Crystal; Space group; System; Theory; Remark; Formation enthalpy [eV]
V2CrMn; Fm-3m; neutral N interstitial, 32-atom cell, from the pure elements; HSE06; doubtful: it includes the strain energy of another functional's geometry; -1.29
magnesium phosphide MgP2; Pna21; V(P)× (site 2 of 2), 48-atom cell, Mg-rich growth conditions; HSE06; doubtful: it includes the strain energy of another functional's geometry; 1.96
TaCuAl6 intermetallic; P4/mmm; V(Al)× (next to 8 Al and 4 Ta), 32-atom host supercell, chemical potentials taken from the elemental phases; HSE06; doubtful: it includes the strain energy of another functional's geometry; 1.01
magnesium cadmium telluride MgCd5Te6; P2; Mg(i)×, 24-atom host supercell, chemical potentials taken from the elemental phases; PBEsol; doubtful; 1.37
GeSiN2O; Pmm2; neutral Ge vacancy, 40-atom cell, from the pure elements; PBEsol; -; 10.15
yttrium tungsten nitride YWN3; Cmcm; V(N)× (4-fold site), 30-atom host supercell, chemical potentials taken from the elemental phases; MACE-MPA-0 (machine-learned potential); -; 2.36
Sb6S2Se2Te5; P-1; neutral Sb-on-Se antisite, 30-atom cell, from the pure elements; SevenNet-l3i5 (machine-learned potential); doubtful: it includes the strain energy of another functional's geometry; 0.93
GaAl5P3Sb3; Pmm2; Ga(P)× (site 2 of 2), 24-atom host supercell, chemical potentials taken from the elemental phases; PBEsol; -; 2.71
ordered Sn0.125Ge0.6875Si0.1875; Pm; V(Ge)× (site 2 of 11), 32-atom host supercell, chemical potentials taken from the elemental phases; BEEF-vdW; doubtful: it includes the strain energy of another functional's geometry; 1.03
ordered Ga0.25Al0.75As0.5Sb0.5; R3m; Sb(As)× (next to 4 Al), 32-atom host supercell, chemical potentials taken from the elemental phases; LAK; doubtful: it includes the strain energy of another functional's geometry; 0.81
yttrium scandium selenide YScSe2; P-3m1; V(Se)×, 36-atom host supercell, chemical potentials taken from the elemental phases; r2SCAN+SOC; doubtful: it includes the strain energy of another functional's geometry; 4.85
ordered Ga0.25Al0.75Sb; Amm2; V(Sb)× (next to 2 Al and 2 Ga), 32-atom host supercell, chemical potentials taken from the elemental phases; AM05; doubtful: it includes the strain energy of another functional's geometry; 3.25
SnGe13; Imm2; neutral Ge vacancy (site 1 of 7), 28-atom cell, Ge-rich; HSE06; doubtful: it includes the strain energy of another functional's geometry; 2.22
MgAgF4; P21/c; neutral F vacancy (3-fold site), 24-atom cell, from the pure elements; PBEsol; -; 1.99
Sc2VInN; P4/mmm; neutral In vacancy, 30-atom cell, from the pure elements; r2SCAN+D3(BJ); doubtful: it includes the strain energy of another functional's geometry; 3.29
Sc2MoGa5 intermetallic; I4mm; V(Mo)×, 32-atom host supercell, chemical potentials taken from the elemental phases; r2SCAN+SOC; doubtful: it includes the strain energy of another functional's geometry; 0.90